First-principles data

We ran optB88-vdW on tetragonal NiRuSi₄ (nickel ruthenium silicide) in P4/mmm, no. 123 and found that its energy relative to the composition-weighted average of NiSi₂ and RuSi₂ in their Fm3̄m forms is -55.95 meV atom⁻¹.

When cubic Ni₃RuSi₈ (nickel ruthenium silicide) in Pm3̄m, no. 221 is calculated with PBE+rVV10L (remark: doubtful: it includes the strain energy of another functional's geometry), the energy relative to the composition-weighted average of NiSi₂ and RuSi₂ in their Fm3̄m forms is -53.21 meV atom⁻¹.